## amorphous SiO₂ surface with an OH density of 4.1 nm⁻², reaction O-H* + MoO2Cl2 → O-MoO2Cl* + HCl at a full inhibitor layer of pivalic acid (bound by tBuCOOH + OH* → C5H9O2* + H2O; 2.8 per nm²), 1.45 nm² cell, gas at 10 Pa
transition-state theory on optB88-vdW//r2SCAN+rVV10 results
remark: not checked against measurements; one patch of a glass that a learned potential made; the slab has a lower form; with estimated vibrations
base-10 logarithm of the per-site net rate in s⁻¹ at 250 °C, assuming no competing reactions: -0.1
base-10 logarithm of the per-site net rate in s⁻¹ at 400 °C, assuming no competing reactions: -0.2
base-10 logarithm of the per-site net rate in s⁻¹ at 550 °C, assuming no competing reactions: -0.3

## AlMe2Cl adsorbed on bare β-Si3N4(0001), coverage 0.67 per nm², intact
rev-vdW-DF2//r2SCAN+rVV10 results
remark: not checked against measurements; counts from the monomer, though the vapour can be largely dimers; the surface is metastable, as it has a lower form; at best metastable, as a reacted form is lower in r2SCAN+rVV10
Ead (negative values indicate attraction to the surface): -3.77 eV

## hydroxyl-terminated monoclinic HfO₂(1̄11) with 2.3 terminal and 2.3 bridged OH per nm², band of the bend of OH bonded to two Hf (one mode per cell) at the reacting site after the step OH* + CF3COOH → O2CCF3* + H2O, 1.3 nm² cell
rev-vdW-DF2 results
remark: such values missed their lab check in r2SCAN+rVV10; the product may have lower forms
vibrational frequency in the harmonic approximation: 749 1/cm

## gaseous BBr3(SMe2), name: tribromo(dimethyl sulfide)boron
CCSD(T)//ωB97X-D3(BJ) results
remark: not checked against measurements; DFT may falsely share the charge between the ion's pieces
ionization energy (adiabatic, cation in loosely held pieces): 9.05 eV

## La_Hf substitutional defect in the TiN(001)/m-HfO₂(010)/TiN(001) heterostructure, 2.8 Å from the electrode's outer plane at interface 1, at a site bonded to 7 O, 9.4×10¹³ per cm²
LAK results
remark: one site in one model; not checked against measurements
energy of formation with respect to double hexagonal close-packed lanthanum and hexagonal close-packed hafnium, with the Fermi level set by the electrode: 0.11 eV

## gas-phase abstraction Cu(iPr-amd) + CH3 → Cu(CH3CH(CH3)NC(CH3)NC(CH3)CH3) + CH4, iPr-amd: N,N'-diisopropylacetamidinate
transition-state theory with Eckart tunneling on ωB97M-V//ωB97X-D3(BJ) results
remark: not checked against measurements; overstated, as the saddle lies below the reactants
log10 of the high-pressure-limit rate constant (cm³ molecule⁻¹ s⁻¹) at 100 °C: -10.3
log10 of the high-pressure-limit rate constant (cm³ molecule⁻¹ s⁻¹) at 200 °C: -10.9
log10 of the high-pressure-limit rate constant (cm³ molecule⁻¹ s⁻¹) at 300 °C: -11.3
log10 of the high-pressure-limit rate constant (cm³ molecule⁻¹ s⁻¹) at 400 °C: -11.5

## HCl adsorbed on bare NiSi(010), in the setting Pnma, whose b is the shortest axis, coverage 0.89 per nm², intact
r2SCAN+rVV10 results
remark: the thin slab distorts; the surface is metastable, as it has a lower form; at best metastable, as a reacted form is lower in r2SCAN+rVV10
E_def(surface): 0.05 eV
adsorbate distortion energy: 0.00 eV
E_int between the deformed adsorbate and surface: -0.39 eV
dispersion component of the adsorption energy from the nonlocal correlation functional: -0.15 eV
change in zero-point energy upon adsorption: 0.04 eV
highest harmonic ν̃ of the adsorbate: 2854 1/cm

## pristine TiN(100), reaction [C2H5S]* + Ru(tmm)(CO)3 → [C2H5S]Ru(tmm)(CO)2* + CO (Ru(tmm)(CO)3 = tricarbonyl(trimethylenemethane)ruthenium) at a full inhibitor layer of ethanethiol (bound by EtSH → C2H5S* + ½ H2; 5.0 per nm²), 1.78 nm² cell
optB88-vdW//r2SCAN+rVV10 results
remark: not checked against measurements; an unconfirmed saddle; its electronic state is in doubt; other bonds change too
surface reaction barrier starting from the adsorbed state: 2.05 eV

## reaction SiH2I* → SiHI* + H* on Si-terminated ZrSi2(021) (axes c < a < b)
RPBE//rev-vdW-DF2 results
ETS − EIS, with the adsorbed reactant as initial state: 0.52 eV

## gas-phase oxidative addition WCp2 + HCl → WHCp2Cl
r2SCAN-D4//ωB97X-D3(BJ) results
remark: the same calculation in ωB97M-V missed its lab check on activation energies; strong spin-orbit coupling is left out
298 K activation enthalpy for the triplet channel measured from the separated-reactant asymptote: -38.6 kJ mol⁻¹

## the gas-phase ligand exchange SiH3N(CH3)2 + Al(CH3)2Cl → SiH2ClN(CH3)2 + AlH(CH3)2
ωB97X-D3(BJ) results
length of the reacting Si–H bond in the first reactant: 1.49 Å
Mayer's bond order for the reacting silicon-hydrogen bond in the first-listed reactant: 0.95
q(Si) (Hirshfeld, reactant 1): 0.34 e
length of the aluminum–chlorine bond that reacts in the second reactant: 2.11 Å
Al–Cl Mayer bond order in the second reactant (reacting bond): 1.14
q_Hirshfeld(Al) in reactant 2: 0.58 e

## a 5-atom Pd cluster on Ru(0001), lowest heaped or upright form
r2SCAN+rVV10 results
closest Pd···Pd contact within the cluster: 2.63 Å
minimum distance to surface Ru atoms: 2.56 Å
overall charge state of the cluster from Bader charge analysis: -0.56 e
net Hirshfeld spin moment of the cluster: 0.0 μB
metal–support adhesion energy of the whole cluster, with the free cluster held in its adsorbed shape (positive if bound): 11.33 eV

## adsorbed CH₂CH on Ir(111) with preadsorbed CH₃C at 3.9 per nm², 1.03 nm² cell
rev-vdW-DF2 results
remark: this method missed its lab check on clean surfaces
ΔEf [CH₄(g)/H₂(g) reference]: 1.54 eV

## HfO2/SiO2 on Si(110), Hf atom (bonded to 7 O at 2.03 to 2.51 Å; 4.1 Å into the amorphous HfO2 from the SiO2/HfO2 interface nearest the channel's upper face) in a stack
HSE06 ΔSCF results
remark: atoms' shifts narrowly missed their lab check; one small model of the interface; a final state kept from drawing electrons into an empty level; the frozen core made Hf's shifts 21% too large in test molecules
ΔEB(Hf 4f) referenced to the average line position inside the a-HfO₂ layer: 0.01 eV

## phosphosilicate glass with one P to eight Si (modelled as Si32P4O74), reaction P=O + NH3 → P(NH2)-OH of one molecule with one P=O bond, at one 1.46 Å bond picked as typical, with the attacked P bonded to O at 1.46, O at 1.55, O at 1.57 and O at 1.57 Å, and the double bond's O to 1 P
r2SCAN+rVV10 results
remark: this method missed its lab check on reaction energies; the glass is a bond-switching model
reaction energy ΔE referenced to the isolated molecule and the bare glass, negative if favorable: 0.49 eV

## amorphous phase of In-Ga-Zn-O with 1:3:2 cation stoichiometry, O atom (bonded to 1 In, 2 Ga and 1 Zn at 1.87 to 2.39 Å), defect-free, quenched sample 7
LAK on r2SCAN geometries results
remark: such values missed their lab check; a learned potential made the glass
C_Q(¹⁷O): 2.84 MHz